1. Cm<sub>2</sub>SCl<sub>4</sub> (C2/c): DFT-HSE06 calculated energy band gap 4.69 eV
2. intermetallic BaRu<sub>3</sub>Sn<sub>6</sub> (Cmcm): DFT-r2SCAN Fermi-level DOS projected onto Ba 5d orbitals (per eV per Ba atom) 0.25, Fermi-level DOS projected onto Ru 4d orbitals (per eV per Ru atom) 0.78, Fermi-level DOS projected onto Sn 5s orbitals (per eV per Sn atom) 0.025, Fermi-level DOS projected onto Sn 5p orbitals (per eV per Sn atom) 0.20
3. calcium nickel germanide CaNi<sub>2</sub>Ge<sub>2</sub> (I4/mmm): DFT-r2SCAN ε<sub>2</sub> at 3 eV excluding the intraband (Drude) term 11, ε<sub>2</sub> at 5 eV excluding the intraband (Drude) term 6.6
4. C<sub>15</sub>H<sub>12</sub>BrNO (P2<sub>1</sub>): r2SCAN+rVV10 EFG tensor eigenvalue V<sub>zz</sub> for O -15.9 ×10²¹ V/m², electric field gradient asymmetry η at the oxygen nucleus 0.09, O NQCC (absolute value) 9.85 MHz, maximum oxygen nuclear quadrupole resonance (NQR) frequency 2.95 MHz, EFG tensor eigenvalue V<sub>zz</sub> for N -7.39 ×10²¹ V/m², electric field gradient asymmetry η at the nitrogen nucleus 0.31
5. nickel palladium selenide Ni<sub>2</sub>PdSe<sub>6</sub> (C2/m): r2SCAN+rVV10 spectral extent of optical hyperbolicity 0.00 eV, mean imaginary dielectric constant ε₂ due to interband transitions at wavelengths of 800 to 2500 nm 39
6. intermetallic HfPd<sub>3</sub> (R-3m): DFT-r2SCAN calculated band gap with SOC 0.00 eV
7. F<sub>3</sub>O<sub>5</sub>V<sub>3</sub> (Cc): r2SCAN+U Pugh's ratio B/G 1.36, longitudinal wave velocity 5.63 km/s, S-wave velocity V<sub>S</sub> 3.43 km/s, average speed of sound 3.79 km/s, characteristic Debye temperature Θ 505 K, theoretical minimum κ<sub>L</sub> 1.4 W/mK
8. ZrZnGe (P4/nmm): DFT-r2SCAN formation energy per atom -0.55 eV atom⁻¹
9. Sr(BrO3)2 (Cc): DFT-r2SCAN m*<sub>DOS</sub> (electrons) 8.4 m_0, N<sub>c</sub> at room temperature 6.1e+20 cm⁻³, energy offset of the second conduction band from the first 0.01 eV, effective mass (holes) 8.1 m_0, m<sub>dh</sub>* 8.9 m_0, effective density of states in the valence band at room temperature 6.7e+20 cm⁻³
10. GePt<sub>6</sub>SiSr<sub>2</sub> (C2/m): DFT-r2SCAN (ρλ)_max (worst transport axis) 34.1 ×10⁻¹⁶ Ω m²
11. potassium silver indium chloride KAg<sub>2</sub>InCl<sub>6</sub> (R3): r2SCAN+rVV10 volume 25.6 Å3/atom
12. radium bismuth niobium oxide Ra<sub>2</sub>BiNbO<sub>6</sub> (R-3): DFT-r2SCAN m* of holes parallel to the (001) plane 0.38 m_0, hole effective mass along c 0.40 m_0
13. intermetallic MnRuRhSn (F-43m): DFT-r2SCAN volume-normalized absorption cross section of a small nanosphere in water (400–700 nm) 11 μm²/μm³, volume-normalized absorption cross section of a small nanosphere in water (700–1350 nm) 5.9 μm²/μm³
14. intermetallic Ba<sub>3</sub>Au<sub>4</sub>Ga<sub>4</sub> (Immm): DFT-r2SCAN free-carrier plasma energy without interband screening 3.65 eV, lowest principal unscreened plasma frequency 2.68 eV, lowest plasmon energy ħω_pl 10.46 eV, LSPR quality factor −ε′/ε″ (λ = 633 nm) 0.63, opaque-surface solar absorptance α<sub>sol</sub> 36 %, fraction of daylight transmitted by a 10-nm-thick film 35 %
15. rubidium potassium thallium chloride RbKTlCl<sub>3</sub> (P2<sub>1</sub>/m): r2SCAN+rVV10 nearest-neighbour bond length d(Tl–Cl) 3.01 Å, nearest-neighbour bond length d(K–Cl) 3.10 Å, nearest-neighbour bond length d(Rb–Cl) 3.28 Å
16. potassium manganese niobium chloride K<sub>2</sub>MnNb<sub>6</sub>Cl<sub>18</sub> (R-3): r2SCAN+U net spin moment 0.19 μB/atom
17. K2PbBeBr6 (R3): r2SCAN+rVV10 volume 35.6 Å3/atom
18. thallium mercury tin chloride Tl<sub>2</sub>HgSn<sub>3</sub>Cl<sub>8</sub> (R3m): r2SCAN+rVV10 formation energy per atom -1.00 eV atom⁻¹
19. intermetallic LaPdZn (Pnma): DFT-r2SCAN shear modulus 14.3 GPa, E 40.4 GPa, Poisson's ratio ν 0.41, D<sub>calc</sub> 7.99 g cm⁻³, bulk modulus (K) 75.6 GPa, elastic anisotropy (universal index) 1.8
20. AgSbSnTe<sub>3</sub> (P2<sub>1</sub>/m): r2SCAN+rVV10 avg. Bader vol. (Ag) 20.1 Å^3, avg. Bader vol. (Sn) 26.2 Å^3, avg. Bader vol. (Sb) 25.4 Å^3, avg. Bader vol. (Te) 36.2 Å^3
21. Pt5CdGe (P4/mmm): DFT-r2SCAN g(E<sub>F</sub>) 0.62 per eV per atom
22. Y3Ir2Ge4 (C2/m): DFT-r2SCAN mean imaginary dielectric constant ε₂ due to interband transitions at wavelengths of 800 to 2500 nm 31
23. yttrium aluminum silicide Y<sub>2</sub>AlSi<sub>2</sub> (Immm): DFT-r2SCAN g(E<sub>F</sub>) 0.46 per eV per atom
24. tin antimonide Sn<sub>3</sub>Sb (C222): r2SCAN+rVV10 L* 93, CIE a* 0.00, color parameter b* 1, chroma (C*<sub>ab</sub>) 1